HSE06+D3 run on monoclinic AlIn3Br12 (#5) finished: shortest distance from In to its first shell of neighbours = 2.677 Å, longest distance from In to its first shell of neighbours = 2.689 Å
r2SCAN meta-GGA run on In2O3 (C2/m) finished: shortest distance from In to its first shell of neighbours = 2.085 Å, longest distance from In to its first shell of neighbours = 2.472 Å